DFT results

Within r²SCAN+D3(BJ)-ATM, a neutral Mo monovacancy in tetragonal MoV₂Si (P4₂/mmc) (32-atom cell, chemical potentials of the pure elements) (remark: doubtful: it includes the strain energy of another functional's geometry) is found to have a formation energy of 2.85 eV. Within DFT (PBEsol), rhombohedral Ge₂SeTe (R3m) is found to have a volume of 23.8 Å³/atom. tetragonal Ga₅As₂Sb₃(100) surface (I-4m2) (6.3 Å thin film) was studied in r²SCAN+rVV10, where its surface energy equals 0.75 J/m2. μ-Fe₇W₆(10-11) surface (4.0 Å thin film) was studied in r2SCAN meta-GGA, where its calculated band gap equals 0.00 eV.